Simulation summary

3-atom Cu cluster on Si(100)-(2×1):H with one H on each dimer atom, most stable configuration found, no reaction with the surface
functional: r²SCAN+rVV10
remark: this method missed its lab check; an atom lies within the surface; includes the cost of raising sunken adatoms to the surface; rests on an intact structure that is metastable against reacting with the surface; the flat form isn't level
cluster binding energy per atom vs. separated adatoms on the surface (positive = bound): 0.41 eV
E_(N−1) + E1 − EN (adsorbed clusters and isolated adatom): 0.62 eV

6-atom Co nanocluster on ML h-BN, most stable configuration found, no reaction with the surface
functional: HSE06+D3(BJ)//r²SCAN+rVV10
remark: the same calculation in r2SCAN+rVV10 missed its lab check; the program warned about an electronic state
cluster binding energy per atom vs. separated adatoms on the surface (positive = bound): 1.49 eV
average energy per atom needed to remove all atoms of the cluster from the surface to vacuum as free atoms: 1.67 eV
reaction energy for dissociation into adsorbed fragments of 4 and 2 atoms: 2.68 eV

a 2-atom Al cluster on Ru(0001), lowest form found, unreacted with the surface
functional: RPBE
remark: the same calculation in r2SCAN+rVV10 missed its lab check
cluster binding energy per atom vs. separated adatoms on the surface (positive = bound): 0.01 eV
E_(N−1) + E1 − EN (adsorbed clusters and isolated adatom): 0.01 eV
formation energy per metal atom (reference: bulk metal): -0.59 eV
average energy per atom needed to remove all atoms of the cluster from the surface to vacuum as free atoms: 3.74 eV

Cu ad-cluster of 3 atoms on Mo(110), most stable configuration found, no reaction with the surface
functional: r²SCAN+rVV10
remark: this method missed its lab check
cluster binding energy per atom vs. separated adatoms on the surface (positive = bound): 0.20 eV
E_(N−1) + E1 − EN (adsorbed clusters and isolated adatom): 0.34 eV
formation energy per metal atom (reference: bulk metal): 0.18 eV
average energy per atom needed to remove all atoms of the cluster from the surface to vacuum as free atoms: 3.96 eV

adsorbed gold cluster of 6 atoms on graphene, most stable configuration found, no reaction with the surface
functional: r²SCAN+rVV10
remark: this method missed its lab check
cluster binding energy per atom vs. separated adatoms on the surface (positive = bound): 1.85 eV
formation energy per metal atom (reference: bulk metal): 1.47 eV
average energy per atom needed to remove all atoms of the cluster from the surface to vacuum as free atoms: 2.35 eV
reaction energy for dissociation into adsorbed fragments of 4 and 2 atoms: 2.50 eV
reaction energy for dissociation into adsorbed fragments of 3 and 3 atoms: 3.73 eV

MgO(100)-supported Rh_3 cluster (bare support), most stable configuration found, no reaction with the surface
functional: GGA-PBEsol
remark: the same calculation in r2SCAN+rVV10 missed its lab check
cluster binding energy per atom vs. separated adatoms on the surface (positive = bound): 1.55 eV
E_(N−1) + E1 − EN (adsorbed clusters and isolated adatom): 2.63 eV
formation energy per metal atom (reference: bulk metal): 3.15 eV
average energy per atom needed to remove all atoms of the cluster from the surface to vacuum as free atoms: 3.52 eV

Mn_6 on clean distorted-cubic TaN(100), most stable configuration found, no reaction with the surface
functional: GGA-PBEsol
remark: the same calculation in r2SCAN+rVV10 missed its lab check; a larger cell may hold a lower, longer shape; rests on an intact structure that is metastable against reacting with the surface; a soft, vacancy-free slab, unlike the real crystal
cluster binding energy per atom vs. separated adatoms on the surface (positive = bound): 0.87 eV
E_(N−1) + E1 − EN (adsorbed clusters and isolated adatom): 0.82 eV
average energy per atom needed to remove all atoms of the cluster from the surface to vacuum as free atoms: 3.39 eV
reaction energy for dissociation into adsorbed fragments of 4 and 2 atoms: 1.40 eV
reaction energy for dissociation into adsorbed fragments of 3 and 3 atoms: 1.83 eV

5-atom manganese nucleus on clean TiN(111) (Ti-terminated), most stable configuration found, no reaction with the surface
functional: GGA-PBEsol
remark: the same calculation in r2SCAN+rVV10 missed its lab check; the slab's magnetism may be an artefact
cluster binding energy per atom vs. separated adatoms on the surface (positive = bound): 0.40 eV
E_(N−1) + E1 − EN (adsorbed clusters and isolated adatom): 0.60 eV
average energy per atom needed to remove all atoms of the cluster from the surface to vacuum as free atoms: 3.86 eV
reaction energy for dissociation into adsorbed fragments of 3 and 2 atoms: 0.62 eV

Ni_6 on the (101) face of α-cristobalite SiO2, single silanol number 4.9 OH/nm², most stable configuration found, no reaction with the surface
functional: HSE06+D3(BJ)//r²SCAN+rVV10
remark: the same calculation in r2SCAN+rVV10 missed its lab check; may include a change of the surface itself; rests on an intact structure that is metastable against reacting with the surface
cluster binding energy per atom vs. separated adatoms on the surface (positive = bound): 1.38 eV
average energy per atom needed to remove all atoms of the cluster from the surface to vacuum as free atoms: 2.03 eV
reaction energy for dissociation into adsorbed fragments of 4 and 2 atoms: 2.06 eV

Pd ad-cluster of 4 atoms on Cu(100), most stable configuration found, no reaction with the surface
functional: RPBE
remark: the same calculation in r2SCAN+rVV10 missed its lab check; a larger cell may hold a lower, longer shape
cluster binding energy per atom vs. separated adatoms on the surface (positive = bound): 0.15 eV
E_(N−1) + E1 − EN (adsorbed clusters and isolated adatom): 0.21 eV
average energy per atom needed to remove all atoms of the cluster from the surface to vacuum as free atoms: 3.02 eV
reaction energy for dissociation into adsorbed fragments of 2 and 2 atoms: 0.28 eV

Ti_2 on ML 1T-HfS2, most stable configuration found, no reaction with the surface
functional: HSE06+D3(BJ)//r²SCAN+rVV10
remark: the same calculation in r2SCAN+rVV10 missed its lab check
cluster binding energy per atom vs. separated adatoms on the surface (positive = bound): -0.09 eV
E_(N−1) + E1 − EN (adsorbed clusters and isolated adatom): -0.19 eV
average energy per atom needed to remove all atoms of the cluster from the surface to vacuum as free atoms: 3.90 eV

a 6-atom Ta cluster on hydroxylated α-Al2O3(0001), with 15.3 bridging OH per nm², lowest form found, unreacted with the surface
functional: rev-vdW-DF2
remark: the same calculation in r2SCAN+rVV10 missed its lab check; rests on an intact structure that is metastable against reacting with the surface
cluster binding energy per atom vs. separated adatoms on the surface (positive = bound): 3.98 eV
E_(N−1) + E1 − EN (adsorbed clusters and isolated adatom): 5.12 eV
formation energy per metal atom (reference: bulk metal): 2.81 eV
average energy per atom needed to remove all atoms of the cluster from the surface to vacuum as free atoms: 5.44 eV
reaction energy for dissociation into adsorbed fragments of 4 and 2 atoms: 6.33 eV
reaction energy for dissociation into adsorbed fragments of 3 and 3 atoms: 7.36 eV

a 6-atom W cluster on bare CoSi2(111), ending in a Si-Co-Si trilayer, lowest form found, unreacted with the surface
functional: RPBE
remark: the same calculation in r2SCAN+rVV10 missed its lab check; rests on an intact structure that is metastable against reacting with the surface
cluster binding energy per atom vs. separated adatoms on the surface (positive = bound): -0.60 eV
E_(N−1) + E1 − EN (adsorbed clusters and isolated adatom): -0.76 eV
formation energy per metal atom (reference: bulk metal): 1.39 eV
average energy per atom needed to remove all atoms of the cluster from the surface to vacuum as free atoms: 6.26 eV
reaction energy for dissociation into adsorbed fragments of 3 and 3 atoms: 0.76 eV

Nb ad-cluster of 6 atoms on W(110), most stable configuration found, no reaction with the surface
functional: GGA-PBEsol
remark: the same calculation in r2SCAN+rVV10 missed its lab check
cluster binding energy per atom vs. separated adatoms on the surface (positive = bound): 0.59 eV
E_(N−1) + E1 − EN (adsorbed clusters and isolated adatom): 1.00 eV
formation energy per metal atom (reference: bulk metal): 0.03 eV
reaction energy for dissociation into adsorbed fragments of 4 and 2 atoms: 1.00 eV
reaction energy for dissociation into adsorbed fragments of 3 and 3 atoms: 1.15 eV

TiC(100)-supported Cu_2 cluster (bare support), most stable configuration found, no reaction with the surface
functional: GGA-PBEsol
remark: the same calculation in r2SCAN+rVV10 missed its lab check; a cluster changed between flat and heaped in this method
cluster binding energy per atom vs. separated adatoms on the surface (positive = bound): 0.36 eV
E_(N−1) + E1 − EN (adsorbed clusters and isolated adatom): 0.72 eV
formation energy per metal atom (reference: bulk metal): 1.09 eV
average energy per atom needed to remove all atoms of the cluster from the surface to vacuum as free atoms: 2.99 eV

Sb_4 cluster supported on a MoS2 monolayer, most stable configuration found, no reaction with the surface
functional: r²SCAN+rVV10
remark: this method missed its lab check
cluster binding energy per atom vs. separated adatoms on the surface (positive = bound): 2.14 eV
E_(N−1) + E1 − EN (adsorbed clusters and isolated adatom): 3.55 eV
average energy per atom needed to remove all atoms of the cluster from the surface to vacuum as free atoms: 2.41 eV
reaction energy for dissociation into adsorbed fragments of 2 and 2 atoms: 3.31 eV

cluster of 4 Ti atoms on the clean β-Mo2N(001) surface, most stable configuration found, no reaction with the surface
functional: r²SCAN+rVV10
remark: this method missed its lab check; rests on an intact structure that is metastable against reacting with the surface; the slab's magnetism may be an artefact
cluster binding energy per atom vs. separated adatoms on the surface (positive = bound): 0.70 eV
E_(N−1) + E1 − EN (adsorbed clusters and isolated adatom): 1.19 eV
formation energy per metal atom (reference: bulk metal): 0.09 eV
average energy per atom needed to remove all atoms of the cluster from the surface to vacuum as free atoms: 4.78 eV
reaction energy for dissociation into adsorbed fragments of 2 and 2 atoms: 1.42 eV

a 4-atom Ta cluster on bare WC(0001), ending in W, lowest form found, unreacted with the surface
functional: RPBE
remark: the same calculation in r2SCAN+rVV10 missed its lab check
cluster binding energy per atom vs. separated adatoms on the surface (positive = bound): 0.72 eV
E_(N−1) + E1 − EN (adsorbed clusters and isolated adatom): 1.02 eV
formation energy per metal atom (reference: bulk metal): 0.92 eV
average energy per atom needed to remove all atoms of the cluster from the surface to vacuum as free atoms: 6.56 eV
reaction energy for dissociation into adsorbed fragments of 2 and 2 atoms: 1.54 eV

Ni_3 cluster supported on a WSe2 monolayer, most stable configuration found, no reaction with the surface
functional: GGA-PBEsol
remark: the same calculation in r2SCAN+rVV10 missed its lab check; rests on an intact structure that is metastable against reacting with the surface; a cluster changed between flat and heaped in this method; the flat form isn't level
cluster binding energy per atom vs. separated adatoms on the surface (positive = bound): 0.09 eV
formation energy per metal atom (reference: bulk metal): 1.98 eV
average energy per atom needed to remove all atoms of the cluster from the surface to vacuum as free atoms: 3.48 eV

2-atom Mo cluster on β-Si3N4(0001) with 6.0 Si-H and 6.0 NH per nm², lowest-energy structure found, surface reactions included
functional: GGA-PBEsol
remark: the same calculation in r2SCAN+rVV10 missed its lab check; it reacts with the surface, and a lower structure may well be missing
cluster binding energy per atom vs. separated adatoms on the surface (positive = bound): 2.55 eV
formation energy per metal atom (reference: bulk metal): 3.20 eV
average energy per atom needed to remove all atoms of the cluster from the surface to vacuum as free atoms: 3.92 eV